* underdense amorphous InGaZnO$_4$ of density 4.75 g/cm³, O atom (bonded to 1 In, 1 Ga and 2 Zn; 3.73 Å from the defect) at an O vacancy holding two H (charge +2; as one H on metal and a hydroxyl; the missing O was bonded to 2 In and 1 Zn; nearest metals In at 2.0 Å, Zn at 2.5 Å, Zn at 2.8 Å, Zn at 3.7 Å and Ga at 4.0 Å): DFT (r2SCAN) (remark: not checked against measurements; a learned potential made the glass; includes a lasting rearrangement of the glass; without the cell's charged background, about 0.2 eV higher per unit of positive charge; with the core hole its sign may differ) initial-state O 1s core-level binding energy shift relative to the O average in the defect-free film 0.57 eV, change in the atom's initial-state O 1s binding energy on introducing the defect 0.15 eV
* non-crystalline In–Ga–Zn oxide with [In]:[Ga]:[Zn] = 3:1:2, O atom (bonded to 1 In, 1 Ga and 2 Zn; 2.70 Å from the defect) at interstitial H (charge -1; as H on metal; nearest metals Zn at 1.7 Å, In at 1.9 Å, In at 2.8 Å, Zn at 3.0 Å and Zn at 3.2 Å): DFT (r2SCAN) (remark: not checked against measurements; a learned potential made the glass; usually not the lowest form at this charge; includes a lasting rearrangement of the glass; without the cell's charged background, about 0.2 eV higher per unit of positive charge; with the core hole its sign may differ) initial-state O 1s core-level binding energy shift relative to the O average in the defect-free film 0.38 eV, change in the atom's initial-state O 1s binding energy on introducing the defect 0.07 eV
* amorphous In-Ga-Zn oxide (In:Ga:Zn = 3:1:1), O atom (neighbours Ga at 1.91 Å (which has 5 O), Zn at 1.98 Å (4 O), Zn at 2.06 Å (5 O), In at 2.08 Å (6 O); 3.38 Å from the defect) at an O vacancy (charge 0; the missing O was bonded to 2 In and 1 Zn; nearest metals In at 1.7 Å, Zn at 1.8 Å, In at 1.9 Å, In at 3.3 Å and Zn at 3.3 Å): DFT (r2SCAN) (remark: not checked against measurements; a learned potential made the glass; it may ionize in a larger cell; includes a lasting rearrangement of the glass; with the core hole its sign may differ) initial-state O 1s core-level binding energy shift relative to the O average in the defect-free film 0.41 eV, change in the atom's initial-state O 1s binding energy on introducing the defect -0.41 eV
* non-crystalline In–Ga–Zn oxide with [In]:[Ga]:[Zn] = 1:1:4, O atom (bonded to 1 Ga and 3 Zn; 3.87 Å from the defect) at an O vacancy holding two H (charge +2; as one H on metal and a hydroxyl; the missing O was bonded to 2 Ga and 1 Zn; nearest metals Ga at 1.8 Å, Zn at 1.9 Å, Ga at 2.0 Å, Ga at 3.2 Å and Ga at 3.4 Å): DFT (r2SCAN) (remark: not checked against measurements; a learned potential made the glass; without the cell's charged background, about 0.2 eV higher per unit of positive charge; with the core hole its sign may differ) initial-state O 1s core-level binding energy shift relative to the O average in the defect-free film 0.73 eV, change in the atom's initial-state O 1s binding energy on introducing the defect 0.01 eV
* non-crystalline In–Ga–Zn oxide with [In]:[Ga]:[Zn] = 5:1:3, O atom (bonded to 1 In, 1 Ga and 2 Zn; to 1 Ga and 2 Zn without the defect; 2.37 Å from the defect) at an O vacancy holding two H (charge 0; as two H on metals; the missing O was bonded to 3 In and 1 Ga; nearest metals Ga at 1.9 Å, In at 2.3 Å, In at 2.3 Å, In at 2.4 Å and In at 3.5 Å): DFT (r2SCAN) (remark: not checked against measurements; a learned potential made the glass; with the core hole its sign may differ) initial-state O 1s core-level binding energy shift relative to the O average in the defect-free film -0.01 eV, change in the atom's initial-state O 1s binding energy on introducing the defect 0.27 eV
* non-crystalline In–Ga–Zn oxide with [In]:[Ga]:[Zn] = 4:1:1, O atom (bonded to 4 In; 2.64 Å from the defect) at interstitial H (charge -1; as H on metal; nearest metals Zn at 1.7 Å, In at 2.3 Å, In at 2.4 Å, In at 2.5 Å and In at 3.0 Å): DFT (r2SCAN) (remark: not checked against measurements; a learned potential made the glass; usually not the lowest form at this charge; includes a lasting rearrangement of the glass; without the cell's charged background, about 0.2 eV higher per unit of positive charge; with the core hole its sign may differ) initial-state O 1s core-level binding energy shift relative to the O average in the defect-free film 0.70 eV, change in the atom's initial-state O 1s binding energy on introducing the defect 0.46 eV
* non-crystalline In–Ga–Zn oxide with [In]:[Ga]:[Zn] = 1:1:2, O atom (bonded to 1 In, 1 Ga and 1 Zn; 3.62 Å from the defect) at interstitial H (charge -1; as a hydroxyl; nearest metals Ga at 2.4 Å, In at 2.6 Å, Zn at 2.9 Å, Ga at 3.1 Å and Ga at 3.3 Å): DFT (r2SCAN) (remark: not checked against measurements; a learned potential made the glass; metals trap two of the electrons, and in HSE06 such forms are almost never as stable as charge +1; includes a lasting rearrangement of the glass; without the cell's charged background, about 0.2 eV higher per unit of positive charge; with the core hole its sign may differ) initial-state O 1s core-level binding energy shift relative to the O average in the defect-free film -0.33 eV, change in the atom's initial-state O 1s binding energy on introducing the defect 0.08 eV
* non-crystalline In–Ga–Zn oxide with [In]:[Ga]:[Zn] = 2:1:1, O atom (bonded to 2 In and 1 Ga; 3.47 Å from the defect) at interstitial H (charge -1; as H on metal; nearest metals Zn at 1.6 Å, Zn at 1.7 Å, In at 2.6 Å, Ga at 2.9 Å and Zn at 3.2 Å): DFT (r2SCAN) (remark: not checked against measurements; a learned potential made the glass; usually not the lowest form at this charge; includes a lasting rearrangement of the glass; without the cell's charged background, about 0.2 eV higher per unit of positive charge; with the core hole its sign may differ) initial-state O 1s core-level binding energy shift relative to the O average in the defect-free film 0.58 eV, change in the atom's initial-state O 1s binding energy on introducing the defect 0.14 eV